{"formula": "orthorhombic Os3FeMn", "sg": "Cmcm", "xc": "r2SCAN", "magnetization M [Bohr magnetons per atom]": 0.00}
{"formula": "orthorhombic CdMg2TeSe2", "sg": "Cmc21", "xc": "HSE06", "calculated band-gap energy [eV]": 2.82}
{"formula": "orthorhombic Ga2Pt5Sc", "sg": "Pbam", "xc": "r2SCAN", "ρ_calc [g/cm³]": 15.47, "energy relative to competing phases [meV/atom]": 134, "cohesive energy Ec [eV per atom]": 5.54, "DOS at the Fermi level [per eV per atom]": 0.28}
{"formula": "cubic Pd5Mg4Sb4(110) surface", "sg": "P-43m", "xc": "r2SCAN", "molecular H2 adsorption energy (DFT, r2SCAN) [eV]": -0.06}